DFT results

formula & system & method & remark & electronic reaction energy [eV] & reaction free energy with each gas at 1 bar (200 °C) [eV] & reaction free energy with each gas at 1 bar (300 °C) [eV] & reaction free energy with each gas at 1 bar (400 °C) [eV] \\
\hline
the reaction MoCl4(g) + 4 SiH2I2(g) → MoSi2(s) + 2 SiCl2(g) + 8 HI(g) & - & rev-vdW-DF2 & this method missed its lab check, putting depositions too far uphill & 3.60 & 0.29 & -0.31 & -0.92 \\
the reaction HfF4(g) + 1/2 Si2Cl6(g) + 7/2 H2(g) → HfSi(s) + 3 HCl(g) + 4 HF(g) & - & r2SCAN+rVV10//rev-vdW-DF2 & this method missed its lab check, putting depositions too far uphill & 7.13 & 6.01 & 5.72 & 5.44 \\
reaction Hf(CH3O)(MeCp)2(CH3)(g) + 2 SiH4(g) → HfSi2(s) + cyclo[C(CH2)CHCHCHCH](g) + 7/2 C2H2(g) + CO(g) + 15/2 H2(g) & - & RPBE//rev-vdW-DF2 & this method missed its lab check, putting depositions too far uphill & 11.76 & 4.05 & 2.70 & 1.34 \\
the reaction Ir(hfac)(CO)2(g) + 1/2 Si2H6(g) → Ir(s) + SiH3OC(CF3)(CHC(CF3)(O))(g) + 2 CO(g) & hfac: hexafluoroacetylacetonate & r2SCAN+rVV10//rev-vdW-DF2 & this method missed its lab check, putting depositions too far uphill & 0.86 & -0.34 & -0.58 & -0.81 \\
Mo(s) formation from Mo(C6H6)2(g) and 18 N2H4(g) with 12 HCN(g) and 24 NH3(g) as by-products & - & RPBE//rev-vdW-DF2 & this method missed its lab check, putting depositions too far uphill & -13.65 & -28.39 & -31.08 & -33.78 \\
reaction Co(iPr-amd)2(g) + Si2H6(g) → Co(s) + 2 SiH3N(C(CH3)(NCH(CH3)2))(CH(CH3)2)(g) & iPr-amd: N,N'-diisopropylacetamidinate & rev-vdW-DF2 & this method missed its lab check, putting depositions too far uphill & -2.42 & -2.39 & -2.40 & -2.40 \\
reaction Ru(EtCp)2(g) + Al(CH3)3(g) → RuAl(s) + 14/3 CH3CCH(g) + 11/12 C2H4(g) + 7/6 CH4(g) & - & r2SCAN+rVV10//rev-vdW-DF2 & this method missed its lab check, putting depositions too far uphill & 7.74 & 3.58 & 2.79 & 2.02 \\
reaction Ti(N(CH3)2)3Cp(g) + Si2H6(g) → TiSi2(s) + CpH(g) + 3 CH3NCH2(g) + 4 H2(g) & - & r2SCAN+rVV10//rev-vdW-DF2 & this method missed its lab check, putting depositions too far uphill & 4.41 & 0.01 & -0.79 & -1.58 \\
reaction Cu(hfac)(cod)(g) + 1/2 chd(g) → Cu(s) + Hhfac(g) + cod(g) + 1/2 C6H6(g) & Hhfac: hexafluoroacetylacetone (enol), chd: 1,3-cyclohexadiene, cod: 1,5-cyclooctadiene, hfac: hexafluoroacetylacetonate & rev-vdW-DF2 & this method missed its lab check, putting depositions too far uphill & -0.11 & -0.95 & -1.12 & -1.28 \\
reaction 2 Ru(Me-amd)2(CO)2(g) + 3 SiH3CH3(g) → Ru2Si3(s) + 4 CH3NCCH2(g) + 3/2 C2H2(g) + 4 HCN(g) + 4 CO(g) + 27/2 H2(g) & Me-amd: N,N'-dimethylacetamidinate & optB88-vdW//rev-vdW-DF2 & this method missed its lab check, putting depositions too far uphill & 20.46 & 3.20 & 0.22 & -2.78 \\
ScBr3(g) + 5/6 Si3H8(g) → ScSi(s) + 3/2 SiBr2(g) + 10/3 H2(g) & - & RPBE//rev-vdW-DF2 & this method missed its lab check, putting depositions too far uphill & 2.47 & 0.83 & 0.53 & 0.22 \\
reaction Cu(hfac)(cod)(g) + 2 Al(CH3CH(CH2)CH3)3(g) → CuAl2(s) + cod(g) + 3/5 CF2CCHCCF(g) + 11/10 CH3CH(CH3)CH3(g) + 49/10 CH3C(CH2)CH3(g) + 2 CO(g) + 21/5 HF(g) & cod: 1,5-cyclooctadiene, hfac: hexafluoroacetylacetonate & optB88-vdW//rev-vdW-DF2 & this method missed its lab check, putting depositions too far uphill & 5.76 & -3.14 & -4.85 & -6.55 \\
the reaction WBr5(g) + 15/17 (CH3)3CNH2(g) → W(s) + 20/17 CH3CCH(g) + 0.4412 N2(g) + 5 HBr(g) & - & RPBE//rev-vdW-DF2 & this method missed its lab check, putting depositions too far uphill & 4.38 & 0.44 & -0.23 & -0.90 \\
reaction Ni(dmap)2(g) + 2 Al(CH3)3(g) → Ni(s) + 2 Al(dmap)(CH3)2(g) + C2H2(g) + 2 H2(g) & dmap: 1-dimethylamino-2-propoxide & RPBE//rev-vdW-DF2 & this method missed its lab check, putting depositions too far uphill & -0.64 & -1.95 & -2.16 & -2.37 \\
reaction 5 Ti(CH3)2Cp2(g) + 13 SiH3N(CH3)2(g) → Ti5Si3(s) + 10 cyclo[CH(SiH3)CHCHCHCH](g) + 13 CH3NCH2(g) + 5 C2H4(g) + 16 H2(g) & - & rev-vdW-DF2 & this method missed its lab check, putting depositions too far uphill & 26.93 & 6.04 & 2.45 & -1.17 \\
the reaction PtF6(g) + 3 H2O(g) → Pt(s) + 3/2 O2(g) + 6 HF(g) & - & optB88-vdW//rev-vdW-DF2 & this method missed its lab check, putting depositions too far uphill & -1.11 & -3.54 & -4.01 & -4.48 \\
reaction 31/5 Ti5Si3(s) + Si3H8(g) → 27/5 Ti5Si4(s) + 4 TiH2(s) & - & r2SCAN+rVV10//rev-vdW-DF2 & not checked against measurements & -7.62 & -5.86 & -5.52 & -5.17 \\
reaction Co(iPr-amd)2(g) + 2 SiH2Cl2(g) → CoSi2(s) + 2 CH3CH(CH3)NCCH2(g) + 2 CH3CN(g) + C2H4(g) + 3 H2(g) + 4 HCl(g) & iPr-amd: N,N'-diisopropylacetamidinate & optB88-vdW//rev-vdW-DF2 & this method missed its lab check, putting depositions too far uphill & 8.01 & 0.49 & -0.84 & -2.17 \\
the reaction 2 RuCl4(g) + 11 AlH(CH3)2(g) → Ru2Al3(s) + 8 AlH(CH3)Cl(g) + 3/2 H2(g) + 14 CH3(g) & - & RPBE//rev-vdW-DF2 & this method missed its lab check, putting depositions too far uphill & 6.48 & -0.83 & -2.14 & -3.43 \\